Relaxed structures from a DFT study of F on O's site in amorphous Ga-Zn oxide (Ga:Zn = 1:2)

They can include metastable forms and reference structures, such as a clean host or a free molecule. Learned potentials proposed many of the starting structures, and made any amorphous part.

A periodic cell (FGa24O83Zn48, charge +1), relaxed in r2SCAN:
156
Lattice="12.67 0 0 0 12.67 0 0 0 12.67" pbc="T T T"
O 1.988 1.898 0
O 7.367 4.429 0.038
O 10.199 4.686 0.026
O 8.681 9.929 0.008
Zn 3.447 10.669 0.048
Ga 0.556 9.14 0.092
O 6.711 11.666 0.06
O 6.706 7.919 0.357
O 11.835 10.324 0.545
Zn 5.829 0.57 0.707
O 4.062 12.335 0.814
Zn 6.894 9.949 0.932
O 11.899 0.928 1.043
Zn 7.164 6.148 0.953
Zn 10.231 9.308 0.995
Ga 10.045 0.673 1.127
Zn 8.869 3.862 1.24
Zn 1.037 6.017 1.305
Ga 10.354 6.278 1.325
Zn 4.332 5.685 1.514
O 1.181 7.992 1.46
O 8.95 2.038 1.68
O 3.112 10.025 1.87
Zn 12.103 11.76 1.887
O 8.763 5.681 2.153
O 11.947 5.795 2.24
O 2.652 5.447 2.264
O 6.16 1.222 2.475
O 5.883 6.207 2.536
O 10.45 8.027 2.522
Zn 4.407 11.289 2.516
O 10.183 12.047 2.452
O 5.983 10.015 2.617
Ga 2.271 8.778 2.809
Ga 7.721 1.895 3.086
Zn 5.636 8.101 3.108
O 0.724 11.497 3.196
Zn 12.192 7.55 3.395
Zn 7.36 5.398 3.589
Zn 1.994 0.02 3.832
Zn 4.863 1.636 3.812
Zn 12.057 4.608 3.837
Zn 9.156 8.011 3.848
O 3.769 8.115 3.76
O 7.307 3.495 3.896
Ga 2.831 4.618 3.853
O 3.868 12.536 3.892
O 3.653 3.036 4.127
O 0.877 8.781 4.051
O 7.33 8.241 4.335
Zn 6.918 10.299 4.274
Ga 9.895 12.068 4.272
O 8.568 0.925 4.388
O 1.14 4.103 4.537
O 10.523 3.831 4.627
Ga 0.203 10.428 4.603
O 11.057 10.402 4.672
O 12.191 6.363 5.046
O 8.587 10.887 4.962
O 1.286 0.983 5.313
Zn 10.161 2.114 5.272
Zn 2.189 2.604 5.442
O 3.168 5.71 5.364
O 8.033 5.779 5.456
Ga 3.758 7.527 5.476
O 10.828 0.37 5.566
Zn 9.904 5.245 5.702
O 5.628 10.659 5.67
Zn 4.424 12.151 5.728
O 5.612 1.206 5.768
Zn 7.47 3.765 5.798
O 9.742 8.021 5.764
Zn 1.154 5.608 5.869
Ga 9.769 9.863 5.952
Zn 7.552 0.817 6.058
O 5.476 7.112 6.112
Ga 7.309 7.48 6.097
O 1.053 10.923 6.146
Zn 11.508 7.422 6.5
O 8.722 2.542 6.729
Zn 4.839 5.354 6.712
O 2.608 8.055 6.766
Ga 1.469 12.631 6.821
O 5.957 3.833 6.978
Ga 4.882 2.215 7.142
O 3.138 2.749 7.126
Ga 6.505 10.625 7.247
O 3.271 12.483 7.223
O 7.718 9.14 7.281
O 10.633 5.734 7.45
Zn 1.581 9.546 7.364
O 7.573 12.154 7.441
Zn 11.127 12.42 7.353
O 10.344 10.543 7.567
O 12.563 8.46 7.694
O 0.993 5.17 7.791
F 7.5 6.507 8.01
O 0.204 0.207 8.135
Zn 2.287 6.838 8.177
O 3.765 5.555 8.255
Ga 9.653 2.592 8.357
O 11.447 3.061 8.371
Ga 11.969 4.815 8.443
Zn 2.589 3.954 8.452
O 9.964 0.785 8.721
Ga 11.415 9.469 8.672
O 5.415 10.584 8.693
O 5.712 1.911 8.771
Zn 6.756 3.566 8.851
Zn 9.521 6.281 8.874
Zn 3.736 11.597 8.878
Ga 8.534 9.311 9.002
Ga 8.416 12.501 9.021
O 2.257 10.258 9.077
O 10.062 8.236 9.244
Zn 12.283 1.489 9.474
O 8.616 3.599 9.486
Ga 6.805 6.572 9.835
O 8.748 10.899 9.925
O 5.953 4.846 10.071
O 11.713 5.649 10.098
Ga 4.057 5.681 10.141
O 2.47 7.044 10.111
O 5.131 7.272 10.079
O 7.324 8.523 10.139
Zn 5.497 9.322 10.055
O 11.883 10.359 10.124
Zn 0.979 11.217 10.185
Ga 5.653 0.954 10.343
O 2.993 4.132 10.326
O 4.084 -0.001 10.452
O 7.406 0.373 10.457
O 8.514 6.257 10.502
Zn 2.638 8.94 10.524
Zn 0.913 6.349 10.93
Zn 10.964 7.433 10.925
O 0.068 0.049 10.999
O 12.52 2.692 11.046
Zn 8.735 4.48 11.248
O 0.011 7.92 11.535
Zn 11.221 11.477 11.513
O 4.323 9.304 11.6
Zn 11.758 4.318 11.688
Ga 8.194 11.611 11.687
Zn 1.94 3.562 11.755
Zn 8.298 8.15 11.838
O 1.746 10.191 11.83
O 5.337 1.984 11.919
Zn 5.693 3.896 11.854
Zn 3.446 0.87 12.079
Zn 5.008 7.581 12.119
O 9.743 12.539 12.165
Ga 0.282 1.346 12.283
O 0.842 5.041 12.349
O 4.548 5.654 12.301
O 10.022 7.512 12.62

A periodic cell (FGa24O83Zn48, charge +1), relaxed in HSE06:
156
Lattice="12.67 0 0 0 12.67 0 0 0 12.67" pbc="T T T"
O 7.371 4.428 0.034
O 10.204 4.687 0.023
O 8.688 9.933 0.009
Ga 0.553 9.137 0.09
Zn 3.45 10.65 0.052
O 6.732 11.672 0.071
O 6.71 7.914 0.355
O 11.841 10.321 0.554
Zn 5.838 0.571 0.709
O 4.074 12.323 0.805
Zn 6.904 9.955 0.938
O 11.899 0.935 1.03
Zn 7.159 6.142 0.961
Zn 10.236 9.301 0.994
Ga 10.048 0.685 1.125
Zn 8.874 3.863 1.227
Zn 1.036 6.012 1.314
Ga 10.347 6.28 1.33
O 1.196 7.988 1.442
Zn 4.334 5.666 1.53
O 8.959 2.045 1.691
O 3.136 10.002 1.87
Zn 12.105 11.773 1.891
O 8.762 5.678 2.151
O 11.94 5.799 2.239
O 2.65 5.42 2.264
O 6.163 1.254 2.468
O 5.885 6.209 2.541
O 10.434 8.023 2.526
Zn 4.409 11.284 2.515
O 10.194 12.073 2.453
O 5.998 10.014 2.625
Ga 2.271 8.77 2.796
Ga 7.724 1.905 3.09
Zn 5.63 8.105 3.121
O 0.751 11.504 3.176
Zn 12.174 7.548 3.406
Zn 7.366 5.396 3.591
Zn 1.995 0.053 3.817
Zn 4.861 1.63 3.811
Zn 12.051 4.599 3.829
O 3.754 8.097 3.759
O 7.313 3.499 3.906
Ga 2.81 4.597 3.851
Zn 9.155 8.016 3.874
O 3.868 12.534 3.887
O 0.87 8.789 4.022
O 3.631 3.02 4.112
Zn 6.928 10.298 4.287
Ga 9.899 12.087 4.267
O 8.555 0.923 4.389
O 7.324 8.243 4.353
O 1.128 4.089 4.537
O 10.514 3.845 4.629
Ga 0.233 10.443 4.584
O 11.093 10.44 4.66
O 8.619 10.873 4.939
O 12.187 6.359 5.051
O 1.29 0.981 5.314
Zn 10.139 2.129 5.272
O 3.153 5.693 5.355
Zn 2.191 2.6 5.455
O 8.038 5.801 5.462
Ga 3.732 7.507 5.47
O 10.819 0.389 5.56
Zn 9.92 5.275 5.697
O 5.636 10.669 5.671
Zn 4.423 12.153 5.723
O 5.608 1.211 5.773
Zn 7.472 3.78 5.806
O 9.795 8.052 5.756
Zn 1.141 5.583 5.87
Ga 9.825 9.884 5.929
Zn 7.545 0.814 6.065
O 5.448 7.1 6.105
Ga 7.268 7.482 6.101
O 1.076 10.919 6.131
Zn 11.533 7.429 6.512
O 8.716 2.547 6.735
Zn 4.817 5.34 6.708
O 2.584 8.032 6.756
Ga 1.471 12.624 6.814
O 5.953 3.833 6.977
Ga 4.886 2.216 7.146
O 3.148 2.754 7.132
Ga 6.498 10.614 7.249
O 3.267 12.482 7.219
O 7.688 9.113 7.291
Zn 11.121 12.441 7.346
Zn 1.581 9.543 7.364
O 7.567 12.138 7.439
O 10.641 5.739 7.455
O 10.351 10.554 7.556
O 12.556 8.483 7.711
O 0.982 5.159 7.795
F 7.482 6.496 8.013
O 0.204 0.225 8.116
Zn 2.289 6.827 8.184
O 3.763 5.55 8.261
Ga 9.642 2.586 8.364
O 11.431 3.064 8.388
Ga 11.961 4.812 8.45
Zn 2.587 3.953 8.462
O 9.942 0.781 8.713
Ga 11.4 9.485 8.678
O 5.404 10.567 8.684
O 5.716 1.907 8.769
Zn 6.75 3.565 8.852
Zn 9.512 6.305 8.856
Zn 3.736 11.598 8.875
Ga 8.517 9.299 8.999
Ga 8.407 12.487 9.017
O 2.255 10.26 9.078
O 10.055 8.246 9.244
Zn 12.296 1.492 9.474
O 8.607 3.58 9.492
Ga 6.805 6.56 9.84
O 8.729 10.887 9.918
Zn 5.502 9.309 10.046
O 5.952 4.843 10.075
O 11.717 5.647 10.099
Ga 4.058 5.676 10.141
O 2.473 7.042 10.114
O 5.136 7.257 10.083
O 7.322 8.508 10.14
O 11.866 10.375 10.124
Zn 0.972 11.198 10.201
Ga 5.652 0.955 10.34
O 3 4.132 10.334
O 4.082 0.015 10.441
O 7.397 0.356 10.449
O 8.516 6.253 10.489
Zn 2.642 8.942 10.522
Zn 0.911 6.362 10.935
Zn 10.961 7.419 10.93
O 0.078 0.057 11
O 12.536 2.694 11.049
Zn 8.734 4.483 11.243
O 0.004 7.931 11.527
Zn 11.232 11.491 11.529
O 4.323 9.296 11.588
Zn 11.769 4.321 11.692
Ga 8.199 11.612 11.686
Zn 1.94 3.569 11.763
Zn 8.295 8.161 11.844
O 1.744 10.184 11.836
O 5.345 1.98 11.916
Zn 5.693 3.898 11.86
Zn 3.463 0.874 12.087
Zn 5.018 7.578 12.114
O 9.739 12.545 12.169
Ga 0.293 1.35 12.28
O 0.846 5.05 12.349
O 4.557 5.652 12.318
O 10.018 7.506 12.623
O 1.994 1.898 12.668

A periodic cell (FGa24O83Zn48, charge -1), relaxed in r2SCAN:
156
Lattice="12.67 0 0 0 12.67 0 0 0 12.67" pbc="T T T"
O 7.359 3.912 0.093
Zn 3.426 10.63 0.09
O 6.706 11.773 0.1
O 8.649 10.004 0.243
O 11.87 10.319 0.496
Zn 5.76 0.655 0.701
Zn 7.074 5.839 0.796
O 6.428 8.163 0.8
O 4.025 12.343 0.781
Zn 10.283 9.321 1.017
O 11.977 0.89 1.121
Zn 6.786 10.138 1.074
Ga 10.129 0.601 1.248
Zn 8.983 3.714 1.172
Zn 1.013 6.04 1.199
Ga 10.299 6.281 1.287
O 1.226 7.988 1.346
Zn 4.271 5.579 1.508
O 9.062 1.956 1.826
O 2.829 10.266 1.944
Zn 12.176 11.676 1.859
O 8.767 5.523 2.026
O 2.554 5.251 2.113
O 11.932 5.759 2.179
O 5.91 5.976 2.393
O 6.135 1.127 2.516
O 10.453 8.016 2.508
Zn 4.293 11.406 2.54
O 10.227 11.926 2.519
Zn 5.748 8.055 2.748
Ga 2.231 8.786 2.732
O 5.828 10.209 2.736
Ga 7.726 1.761 3.11
Zn 7.383 5.14 3.382
Zn 12.131 7.455 3.389
O 0.563 11.501 3.356
O 3.786 8.026 3.461
Zn 11.993 4.407 3.596
Zn 4.881 1.721 3.841
Ga 2.663 4.58 3.78
O 7.192 3.309 3.931
Zn 1.919 12.616 3.92
O 0.829 8.697 4.004
Zn 9.437 8.687 3.955
O 3.795 12.633 3.96
O 3.603 3.073 4.129
O 7.423 8.333 4.051
Ga 9.894 11.9 4.341
O 8.568 0.807 4.437
Zn 6.753 10.284 4.379
O 10.524 3.673 4.511
O 0.995 3.992 4.465
Ga 0.053 10.297 4.642
O 10.893 10.142 4.678
O 8.51 10.804 5.028
O 2.758 5.836 5.144
O 11.872 6.324 5.052
Zn 10.191 1.992 5.243
O 8.186 5.587 5.16
Ga 3.715 7.42 5.198
O 1.232 0.984 5.375
Zn 2.194 2.573 5.447
Zn 10.102 5.245 5.518
O 5.485 6.889 5.524
Ga 7.393 7.235 5.531
O 10.847 0.245 5.579
O 5.614 1.283 5.803
Zn 7.571 3.748 5.773
Zn 0.901 5.566 5.755
Zn 4.433 12.229 5.763
O 9.465 8.064 5.88
O 5.678 10.777 5.884
Zn 7.554 0.882 6.107
O 0.93 10.873 6.156
Ga 9.359 9.869 6.386
Zn 11.276 7.481 6.538
O 8.805 2.537 6.732
O 2.858 8.151 6.655
Ga 1.424 12.576 6.835
Zn 5.273 5.635 6.928
O 6.103 3.903 7.03
O 3.163 2.794 7.111
Ga 4.93 2.36 7.152
O 3.211 12.412 7.22
Zn 1.628 9.484 7.278
O 10.475 5.766 7.442
F 7.268 6.906 7.351
Zn 11.178 12.411 7.39
Ga 6.549 10.819 7.467
O 12.568 8.39 7.626
O 7.935 9.588 7.648
O 10.519 10.581 7.604
O 7.624 12.352 7.59
O 0.95 5.266 7.702
Zn 2.387 6.887 8.005
O 0.227 0.21 8.194
O 3.88 5.616 8.166
O 11.489 3.156 8.324
Zn 2.575 4.084 8.339
Ga 9.71 2.68 8.364
Ga 11.898 4.948 8.397
Zn 9.001 6.327 8.604
Ga 11.494 9.411 8.691
O 10.072 0.879 8.798
O 5.705 1.94 8.782
Zn 6.815 3.558 8.917
O 5.432 10.657 8.87
Zn 3.697 11.558 8.877
O 2.223 10.223 9.018
Ga 8.516 12.626 9.163
O 10.083 8.243 9.288
Ga 8.624 9.414 9.364
Zn 12.22 1.506 9.483
O 8.655 3.597 9.561
Ga 7.03 6.499 10.017
O 2.544 7.082 9.965
O 5.909 4.768 10.106
Ga 4.144 5.724 10.095
O 11.8 5.682 10.08
O 5.31 7.256 10.13
Zn 5.559 9.288 10.141
O 11.937 10.338 10.129
O 8.969 11.068 10.127
O 2.922 4.26 10.222
Zn 0.998 11.245 10.152
Ga 5.617 0.935 10.327
O 4.023 0.014 10.407
O 7.392 0.428 10.526
O 7.403 8.708 10.477
Zn 2.667 8.947 10.484
Zn 0.994 6.35 10.794
Zn 10.964 7.375 10.884
O 0.073 0.038 11.025
O 12.401 2.651 11.06
Zn 8.643 4.532 11.304
O 0.055 7.904 11.428
Zn 11.199 11.483 11.458
Zn 11.775 4.354 11.616
O 4.283 9.262 11.631
Zn 1.998 3.595 11.7
O 7.773 6.309 11.728
Zn 5.669 3.827 11.836
O 1.764 10.209 11.778
Ga 8.232 11.661 11.825
O 5.208 1.941 11.9
Zn 3.381 0.847 12.039
Zn 5.082 7.57 12.187
Ga 0.254 1.355 12.291
O 0.866 5.059 12.251
O 4.554 5.641 12.291
Zn 8.159 8.189 12.251
O 9.797 12.573 12.255
O 1.964 1.945 12.614
O 10.211 4.692 12.622
O 10.105 7.566 12.611
Ga 0.562 9.128 12.653

A periodic cell (FGa24O83Zn48, charge -1), relaxed in HSE06:
156
Lattice="12.67 0 0 0 12.67 0 0 0 12.67" pbc="T T T"
O 7.347 3.922 0.089
Zn 3.438 10.619 0.075
O 6.732 11.775 0.119
O 8.661 10 0.239
O 11.872 10.316 0.513
Zn 5.772 0.65 0.706
Zn 7.076 5.849 0.782
O 6.432 8.155 0.79
O 4.04 12.332 0.776
Zn 10.286 9.306 1.025
O 11.978 0.911 1.114
Zn 6.813 10.134 1.079
Ga 10.135 0.623 1.25
Zn 8.971 3.711 1.153
Zn 1.006 6.033 1.214
Ga 10.291 6.276 1.293
O 1.22 7.984 1.338
Zn 4.278 5.572 1.518
O 9.062 1.964 1.836
O 2.889 10.217 1.92
Zn 12.17 11.698 1.871
O 8.761 5.518 2.017
O 2.557 5.237 2.111
O 11.919 5.76 2.18
O 5.917 5.98 2.396
O 6.142 1.142 2.515
O 10.429 8.015 2.527
Zn 4.307 11.389 2.534
O 10.244 11.965 2.524
Zn 5.742 8.062 2.735
Ga 2.232 8.776 2.714
O 5.857 10.197 2.741
Ga 7.731 1.751 3.119
O 0.64 11.486 3.304
Zn 7.392 5.118 3.367
Zn 12.116 7.466 3.395
O 3.77 8.006 3.46
Zn 11.971 4.403 3.599
Zn 4.878 1.704 3.845
Ga 2.638 4.548 3.764
O 7.201 3.299 3.935
Zn 1.931 12.655 3.907
O 0.842 8.7 3.987
Zn 9.444 8.69 4.003
O 3.81 12.612 3.956
O 3.587 3.054 4.115
O 7.404 8.317 4.093
Ga 9.935 11.893 4.347
O 8.561 0.792 4.443
O 0.978 3.963 4.448
Zn 6.779 10.277 4.39
O 10.501 3.703 4.53
O 10.958 10.195 4.633
Ga 0.104 10.319 4.61
O 11.892 6.319 5.047
O 8.565 10.756 5.005
O 2.735 5.795 5.134
Zn 10.162 2.011 5.242
O 8.152 5.592 5.173
Ga 3.652 7.397 5.182
O 1.245 0.984 5.375
Zn 2.199 2.574 5.46
Zn 10.09 5.297 5.519
O 5.399 6.802 5.51
Ga 7.246 7.177 5.497
O 10.848 0.275 5.576
O 5.608 1.273 5.81
Zn 7.559 3.747 5.776
Zn 0.887 5.513 5.756
Zn 4.44 12.21 5.758
O 9.6 8.1 5.897
O 5.709 10.782 5.888
Zn 7.553 0.882 6.115
O 0.979 10.881 6.13
Ga 9.387 9.866 6.412
Zn 11.357 7.496 6.545
O 2.825 8.124 6.646
O 8.789 2.541 6.742
Ga 1.439 12.579 6.832
Zn 5.14 5.528 6.875
O 6.078 3.876 7.023
O 3.166 2.802 7.122
Ga 4.919 2.322 7.168
O 3.224 12.43 7.218
F 7.259 7.073 7.312
Zn 1.643 9.5 7.281
O 10.486 5.783 7.439
Zn 11.185 12.434 7.383
Ga 6.566 10.826 7.473
O 10.568 10.591 7.594
O 7.622 12.364 7.604
O 0.924 5.245 7.707
O 12.609 8.398 7.678
O 7.975 9.637 7.67
Zn 2.338 6.878 8.016
O 0.237 0.235 8.176
O 3.826 5.608 8.174
O 11.464 3.163 8.342
Ga 9.693 2.679 8.372
Zn 2.548 4.066 8.369
Ga 11.874 4.948 8.407
Zn 8.985 6.386 8.542
Ga 11.503 9.423 8.705
O 10.062 0.884 8.8
O 5.7 1.931 8.791
O 5.429 10.647 8.849
Zn 6.798 3.558 8.912
Zn 3.708 11.57 8.877
O 2.232 10.241 9.022
Ga 8.516 12.628 9.175
O 10.089 8.264 9.3
Ga 8.632 9.427 9.384
Zn 12.222 1.511 9.484
O 8.635 3.582 9.565
Ga 7.013 6.483 9.988
O 2.532 7.079 9.973
O 5.888 4.766 10.095
Ga 4.131 5.724 10.087
O 11.79 5.681 10.085
O 5.303 7.247 10.115
Zn 5.562 9.281 10.119
O 11.934 10.35 10.14
O 8.976 11.078 10.14
O 2.926 4.253 10.243
Zn 0.997 11.236 10.173
Ga 5.62 0.936 10.338
O 4.026 0.025 10.409
O 7.388 0.419 10.53
O 7.401 8.722 10.474
Zn 2.664 8.949 10.478
Zn 0.977 6.362 10.808
Zn 10.958 7.375 10.892
O 0.077 0.049 11.029
O 12.429 2.659 11.062
Zn 8.631 4.53 11.299
O 0.042 7.917 11.43
Zn 11.213 11.493 11.481
Zn 11.772 4.352 11.616
O 4.285 9.258 11.605
Zn 1.98 3.604 11.716
O 7.765 6.307 11.695
Zn 5.658 3.836 11.833
O 1.761 10.201 11.784
Ga 8.246 11.663 11.836
O 5.218 1.941 11.905
Zn 3.4 0.857 12.056
Zn 5.09 7.571 12.164
Zn 8.156 8.186 12.236
Ga 0.265 1.361 12.291
O 0.855 5.069 12.258
O 4.567 5.644 12.305
O 9.799 12.583 12.268
O 1.97 1.945 12.621
O 10.204 4.684 12.616
O 10.095 7.554 12.623
Ga 0.556 9.131 12.657
